Zn2La3 (I4/mmm, tetragonal) by DFT (PBEsol) → heat of formation -0.22 eV atom⁻¹